At the harmonic transition-state theory on optB88-vdW//rev-vdW-DF2 level, the reaction SiH2Cl2* → SiH2Cl* + Cl* on Si-terminated C54-TiSi2(111) precovered with 17.6 Ti per nm² (1.36 nm² cell) (remark: the same calculation in rev-vdW-DF2 missed its lab check on clean surfaces' barriers; the program warned about an electronic state; an adsorbed state may be short-lived; no saddle, as the path falls straight to the products; may be too fast, as any rise to the separated fragments isn't counted; a reactant or product has no intact minimum; further bonds break past the saddle) shows a log10 of the reverse rate constant in s⁻¹ at 300 °C, per site at unit coverages of -22.9.